Simulation summary

HSE06 gives Ba5Te3SSe (space group Cm) (remark: without LO-TO splitting) a highest Γ-point phonon frequency of 166 cm^-1. PBEsol predicts that the potassium calcium indium bromide KCa2InBr6 (space group R3, rhombohedral) (remark: without LO-TO splitting) has a highest Γ-point phonon frequency of 199 cm^-1. rVV10 gives 1T-Sc2CCl2 (remark: without LO-TO splitting) a highest Γ-point phonon frequency of 578 cm^-1. PBEsol gives In3AlSb2As2 (space group C2, monoclinic) (at a pressure of 1.5 GPa) (remark: without LO-TO splitting) a highest Γ-point phonon frequency of 345 cm^-1. PET-MAD-S 1.6 (machine-learned potential) predicts that lead diselenide (space group I4/mcm, tetragonal) (under biaxial strain of +1.5% in the (001) plane, other dimensions fixed) (remark: without LO-TO splitting) has a highest Γ-point phonon frequency of 244 cm^-1. PBEsol predicts that the francium lutetium sulfide FrLuS2 (space group P63/mmc, hexagonal) (cell parameters taken from FrLuSe2) (remark: without LO-TO splitting) has a highest Γ-point phonon frequency of 250 cm^-1. PBEsol gives the Sr-Pt-Rh compound Sr2PtRh3 (space group R-3m, rhombohedral) (remark: without LO-TO splitting) a highest Γ-point phonon frequency of 223 cm^-1. MACE-MPA-0 (machine-learned potential) predicts that CaLaSi2 (space group Pmc21) (remark: without LO-TO splitting) has a highest Γ-point phonon frequency of 283 cm^-1.